| crystal | case | method | remark | C_Q(¹⁷O) [MHz] |
|---|---|---|---|---|
| amorphous InGaZnO$_4$ generated with a cooling rate of 270 K/ps | O atom (bonded to 1 In and 2 Ga at 1.80 to 2.24 Å), pristine structure from quench run 2 | LAK on r²SCAN geometries | such values missed their lab check; a learned potential made the glass | 4.77 |